First-principles data

| Compound | Space group | System | Method | Remark | Result |
|---|---|---|---|---|---|
| amorphous InGaZnO4 (cooled at 3 K/ps) | - | In atom (bonded to 6 O; 3.92 Å from the defect) (the higher in shift of 2 such) at an O vacancy holding one H (charge +1; as H on metal; the missing O was bonded to 2 In and 1 Ga; nearest metals Ga at 1.8 Å, In at 2.0 Å, In at 2.4 Å, Zn at 3.2 Å and Zn at 3.3 Å) | r²SCAN | not checked against measurements; a learned potential made the glass; without the cell's charged background, about 0.2 eV higher per unit of positive charge; with the core hole its sign may differ | In 1s binding energy shift in the initial-state approximation, relative to the In mean in the pristine film 0.37 eV; initial-state chemical shift of the In 1s XPS binding energy from the same atom's defect-free value 0.43 eV |
| LaRuGe3 | I4mm | r2SCAN structure | PBEsol + Boltzmann transport with a constant relaxation time | the same calculation in r2SCAN missed its lab check on Hall coefficients for a constant mean free path | weak-field ordinary Hall coefficient at 295 K with the magnetic field along the a axis 2.09 ×10⁻¹⁰ m³/C; ordinary Hall resistivity per unit field ρ_H/B at 295 K for weak B along c (negative for electron-like conduction) 3.99 ×10⁻¹⁰ m³/C; orientationally averaged weak-field ordinary Hall coefficient at 295 K 2.72 ×10⁻¹⁰ m³/C |
| the aqueous reaction HCl + Ta(O)(OH)2(OTa(O)(OH)2) → Ta(O)Cl(OH)2 + Ta(O)(OH)3 | - | undissociated molecules at 1 mol/L in pure water, no explicit solvent | DLPNO-CCSD(T)/CBS//B3LYP-D4 plus ωB97M-V/SMD solvation | checked against only a few measurements | free energy of reaction ΔG_r (T = 25 °C) -5.7 kJ mol⁻¹ |
| free-standing (-111) slab of monoclinic (P21/c) ZrO2 with 3 cation layers | - | bare | r2SCAN+rVV10 | not checked against measurements | mean bond length of surface oxygen with 2 cation neighbours 1.98 Å; mean Bader charge of 2-coordinate oxygen at the surface -1.21 e; mean bond length of surface oxygen with 3 cation neighbours 2.15 Å; mean Bader charge of 3-coordinate oxygen at the surface -1.34 e; mean bond length of surface oxygen with 4 cation neighbours 2.20 Å; mean Bader charge of 4-coordinate oxygen at the surface -1.36 e |